Simulation summary

* Mn-cordierite (Al₄Mn₂Si₅O₁₈): HSE06 clamped-ion dielectric permittivity ε(∞) 2.36, n 1.54, birefringence 0.025, sub-bandgap reflectance 0.045, electronic polarizability volume 29.9 Å³ per formula unit; vs expt.: refractive index 1.537 (cordierite, single crystal, at 589 nm, least principal value)